r2SCAN+rVV10 with HSE06 band edges predicts that RhSi(111) [P2$_{1}$3] on top of ZnO(0001)A [P6$_{3}$mc] (remark: this method failed a lab check: a barrier's change between two metals on one substrate) has a Schottky barrier Φ$_{n}$ of -0.0621 eV and a Schottky barrier Φ$_{p}$ of 2.58 eV.

r2SCAN+rVV10 with HSE06 band edges gives Nb$_{2}$C(201) [Pnma] on top of BaGeF$_{6}$(11$\bar{2}$0) [R$\bar{3}$m] (remark: this method failed a lab check: a barrier's change between two metals on one substrate) a Schottky barrier Φ$_{n}$ of 1.00 eV and a Schottky barrier Φ$_{p}$ of 7.55 eV.

r2SCAN+rVV10 with HSE06 band edges predicts that Fm-3m TaC(100) on Fm-3m NaBr(100) (remark: this method failed a lab check: a barrier's change between two metals on one substrate) has a Schottky barrier Φ$_{n}$ of 1.75 eV and a Schottky barrier Φ$_{p}$ of 3.59 eV.

r2SCAN+rVV10 with HSE06 band edges gives R-3m LiPb(11-20) on Fm-3m NaF(100), fit 2 (remark: this method failed a lab check: a barrier's change between two metals on one substrate) a Schottky barrier Φ$_{n}$ of 2.04 eV and a Schottky barrier Φ$_{p}$ of 6.80 eV.

r2SCAN+rVV10 with HSE06 band edges predicts that VTc(100) [Pm$\bar{3}$m] on top of SnF$_{4}$(001) [I4/mmm] (remark: this method failed a lab check: a barrier's change between two metals on one substrate) has a Schottky barrier Φ$_{n}$ of -0.250 eV and a Schottky barrier Φ$_{p}$ of 5.79 eV.

r2SCAN+rVV10 with HSE06 band edges gives Rh(111)/TiO2-terminated cubic perovskite-type SrTiO$_{3}$(001) a Schottky barrier Φ$_{n}$ of 0.591 eV.

r2SCAN+rVV10 with HSE06 band edges gives PtSi(011) [Pnma] on top of LiF(100) [Fm$\bar{3}$m] (remark: this method failed a lab check: a barrier's change between two metals on one substrate) a Schottky barrier Φ$_{n}$ of 5.19 eV and a Schottky barrier Φ$_{p}$ of 6.66 eV.

r2SCAN+rVV10 with HSE06 band edges predicts that ScSe(100) [Fm$\bar{3}$m] on top of LiCl(100) [Fm$\bar{3}$m], coincidence cell 2 (remark: this method failed a lab check: a barrier's change between two metals on one substrate) has a Schottky barrier Φ$_{n}$ of 2.07 eV and a Schottky barrier Φ$_{p}$ of 5.82 eV.

r2SCAN+rVV10 with HSE06 band edges predicts that W$_{2}$C(101) [Pbcn] on top of Ge(111) [Fd$\bar{3}$m] (remark: this method failed a lab check: a barrier's change between two metals on one substrate) has a Schottky barrier Φ$_{n}$ of 0.517 eV and a Schottky barrier Φ$_{p}$ of 0.154 eV.

r2SCAN+rVV10 with HSE06 band edges gives Pt(100) [Fm$\bar{3}$m] on top of SrHfO$_{3}$(010) [Pnma] (remark: this method failed a lab check: a barrier's change between two metals on one substrate) a Schottky barrier Φ$_{n}$ of 3.23 eV and a Schottky barrier Φ$_{p}$ of 2.51 eV.

r2SCAN with HSE06 band edges predicts that the BaGe$_{6}$/Si(110) metal-semiconductor junction has a Schottky barrier Φ$_{n}$ of 0.705 eV and a Schottky barrier Φ$_{p}$ of 0.414 eV.

r2SCAN+rVV10 with HSE06 band edges predicts that Zr(10$\bar{1}$1) [P6$_{3}$/mmc] on top of CaZrO$_{3}$(001) [Pnma] (remark: this method failed a lab check: a barrier's change between two metals on one substrate) has a Schottky barrier Φ$_{n}$ of 0.815 eV and a Schottky barrier Φ$_{p}$ of 4.82 eV.

r2SCAN+rVV10 with HSE06 band edges predicts that Cu$_{3}$Au(111)/Al$_{2}$O$_{3}$(11$\bar{2}$0) (corundum type) has a Schottky barrier Φ$_{n}$ of 3.43 eV.

r2SCAN with HSE06 band edges predicts that the PtSi/GaSb(110) metal-semiconductor junction (remark: this method failed a lab check: a barrier's change between two contacts on one III–V crystal; this method failed a lab check: a barrier's change between two nitrides or other such compounds on Si or Ge) has a Schottky barrier Φ$_{n}$ of 0.397 eV and a Schottky barrier Φ$_{p}$ of 0.140 eV.

r2SCAN with HSE06 band edges gives the ScSi/AlSb(001) metal-semiconductor junction (remark: this method failed a lab check: a barrier's change between two contacts on one III–V crystal; this method failed a lab check: a barrier's change between two nitrides or other such compounds on Si or Ge) a Schottky barrier Φ$_{n}$ of 0.728 eV and a Schottky barrier Φ$_{p}$ of 0.843 eV.

r2SCAN+rVV10 with HSE06 band edges predicts that Ta$_{3}$S$_{2}$(010) [Aem2] on top of LiBr(100) [Fm$\bar{3}$m] (remark: this method failed a lab check: a barrier's change between two metals on one substrate) has a Schottky barrier Φ$_{n}$ of 4.08 eV and a Schottky barrier Φ$_{p}$ of 2.06 eV.

r2SCAN+rVV10 with HSE06 band edges predicts that Al(111) [Fm$\bar{3}$m] on top of B$_{4}$C(010) [Cm] (remark: this method failed a lab check: a barrier's change between two metals on one substrate) has a Schottky barrier Φ$_{n}$ of 1.87 eV and a Schottky barrier Φ$_{p}$ of 1.92 eV.

Experimentally, Al on GaP has a Schottky barrier for electrons of 1.07 eV (300 K, n-type) and a Schottky barrier for holes of 1.15 eV ((-1-1-1) face, 300 K, p-type, chemically etched surface). r2SCAN+rVV10 with HSE06 band edges gives Fm-3m Al(110) on F-43m GaP(110) (remark: this method failed a lab check: a barrier's change between two metals on one substrate) a Schottky barrier Φ$_{n}$ of 1.44 eV and a Schottky barrier Φ$_{p}$ of 0.777 eV.

r2SCAN+rVV10 with HSE06 band edges gives P4/mbm Ta3B2(100) on P42/mnm TiO2(110) (remark: this method failed a lab check: a barrier's change between two metals on one substrate) a Schottky barrier Φ$_{n}$ of 0.470 eV and a Schottky barrier Φ$_{p}$ of 2.90 eV.

r2SCAN+rVV10 with HSE06 band edges gives Ti$_{3}$AlC$_{2}$(0001) [P6$_{3}$/mmc] on top of AlGaN$_{2}$(010) [Pmc2$_{1}$] [wurtzite (10-10)], coincidence cell 4 (remark: this method failed a lab check: a barrier's change between two metals on one substrate) a Schottky barrier Φ$_{n}$ of 1.70 eV and a Schottky barrier Φ$_{p}$ of 2.69 eV.

r2SCAN+rVV10 with HSE06 band edges gives Ccce AuSn4(001) on Fm-3m CeO2(111) (remark: this method failed a lab check: a barrier's change between two metals on one substrate) a Schottky barrier Φ$_{n}$ of 0.763 eV and a Schottky barrier Φ$_{p}$ of 2.71 eV.

In experiments on Pt on SiO2 (amorphous), the Schottky barrier for electrons is 4.4 eV (film). r2SCAN+rVV10 with HSE06 band edges gives Pt(001) on SiO2(0001) (quartz structure) a Schottky barrier Φ$_{n}$ of 3.32 eV.

r2SCAN+rVV10 with HSE06 band edges gives V$_{2}$AlC(0001) [P6$_{3}$/mmc] on top of BN(0001) [P6$_{3}$/mmc] (remark: this method failed a lab check: a barrier's change between two metals on one substrate) a Schottky barrier Φ$_{n}$ of 1.87 eV and a Schottky barrier Φ$_{p}$ of 3.64 eV.

r2SCAN+rVV10 with HSE06 band edges gives In(110) [I4/mmm] on top of CaWO$_{4}$(001) [I4$_{1}$/a], coincidence cell 2 (remark: this method failed a lab check: a barrier's change between two metals on one substrate) a Schottky barrier Φ$_{n}$ of 0.797 eV and a Schottky barrier Φ$_{p}$ of 4.78 eV.

r2SCAN with HSE06 band edges predicts that the Yb$_{3}$Ge$_{5}$/ZnTe(110) metal-semiconductor junction (remark: this method failed a lab check: a barrier's change between two contacts on one III–V crystal; this method failed a lab check: a barrier's change between two nitrides or other such compounds on Si or Ge) has a Schottky barrier Φ$_{n}$ of 1.35 eV and a Schottky barrier Φ$_{p}$ of 0.606 eV.

r2SCAN+rVV10 with HSE06 band edges predicts that NbSi$_{2}$(10$\bar{1}$1) [P6$_{2}$22] on top of AlN(10$\bar{1}$0) [P6$_{3}$mc] (remark: this method failed a lab check: a barrier's change between two metals on one substrate) has a Schottky barrier Φ$_{n}$ of 2.68 eV and a Schottky barrier Φ$_{p}$ of 2.96 eV.

r2SCAN+rVV10 with HSE06 band edges gives IrO$_{2}$(100) [P4$_{2}$/mnm] on top of CaI$_{2}$(0001) [P$\bar{3}$m1] (remark: this method failed a lab check: a barrier's change between two metals on one substrate) a Schottky barrier Φ$_{n}$ of 3.26 eV and a Schottky barrier Φ$_{p}$ of 1.02 eV.

r2SCAN with HSE06 band edges predicts that Re on Cd2SeTe(110) (remark: this method failed a lab check: a barrier's change between two contacts on one III–V crystal; this method failed a lab check: a barrier's change between two nitrides or other such compounds on Si or Ge) has a Schottky barrier Φ$_{n}$ of -0.370 eV and a Schottky barrier Φ$_{p}$ of 1.47 eV.

r2SCAN+rVV10 with HSE06 band edges predicts that TiN(100) [Fm$\bar{3}$m] on top of SrO(100) [Fm$\bar{3}$m] (remark: this method failed a lab check: a barrier's change between two metals on one substrate) has a Schottky barrier Φ$_{n}$ of 1.10 eV and a Schottky barrier Φ$_{p}$ of 3.67 eV.

r2SCAN with HSE06 band edges gives Na on InAlP2(001) (remark: this method failed a lab check: a barrier's change between two contacts on one III–V crystal; this method failed a lab check: a barrier's change between two nitrides or other such compounds on Si or Ge) a Schottky barrier Φ$_{n}$ of 0.941 eV and a Schottky barrier Φ$_{p}$ of 1.29 eV.

r2SCAN+rVV10 with HSE06 band edges gives TaMoN(001) [P4/nmm] on top of AlN(10$\bar{1}$0) [P6$_{3}$mc] (remark: this method failed a lab check: a barrier's change between two metals on one substrate) a Schottky barrier Φ$_{n}$ of 2.61 eV and a Schottky barrier Φ$_{p}$ of 3.04 eV.

r2SCAN+rVV10 with HSE06 band edges predicts that Fe(110) on Y2O3(110) (bixbyite structure) has a Schottky barrier Φ$_{n}$ of 2.13 eV.